Simulation summary

compound, symmetry, system, measured, method, remark, result
Zn4STe3, Cm, -, -, SevenNet-l3i5 (machine-learned potential), -, G_VRH 19.68 GPa; E_VRH 52.06 GPa; Poisson's ratio (Voigt–Reuss–Hill average) 0.323
N1 O2 Zr8(10-10) surface, "P-3m1, No. 164", 5.8 Å film, -, r2SCAN+D3(BJ), -, surface energy σ 1.83 J/m2
Ca2ScSbO6, P21/c, -, -, MACE-MPA-0+D3(BJ) (machine-learned potential), -, E_form -2.99 eV/atom
B8 BaO(10-10) surface, -, 6.5 Å film, -, DFT (PBEsol), -, surface energy σ 0.60 J/m2
Ba2 In1 Pd3, "R-3m, No. 166", -, -, HSE06 hybrid DFT, -, DOS within ~0.4 eV of E_F 0.500 states/eV per atom
Al2 As4 In3 P1(100) surface, "Imm2, No. 44", 6.2 Å film, -, HSE06 hybrid DFT, -, surface energy σ 0.70 J/m2
As1 Ba2(110) surface, "Fm-3m, No. 225", 10.9 Å film, -, vdW-DF2, -, electron work function 1.19 eV
InBi, P4/nmm, "(101) surface, 3.5 Å film", -, DFT (PBEsol), doubtful, DOS within ~0.2 eV of E_F 0.448 states/eV per atom
Mn3 Ni1, "I4/mmm, No. 139", -, -, DFT (PBEsol), doubtful, min. optical phonon freq. at Γ (imag. as negative) 206.6 cm-1
Ga1 La1 O3, "Imma, No. 74", -, -, HSE06 hybrid DFT, -, E_form -2.85 eV/atom
ZnAl2O4 spinel, "Fd-3m, No. 227", -, formation enthalpy -2071 kJ/mol (298 K), AM05, doubtful: it includes the strain energy of another functional's geometry, E_form -2.56 eV/atom
BaGa5, P6/mmm, -, -, BEEF-vdW, -, DOS within ~0.2 eV of E_F 0.494 states/eV per atom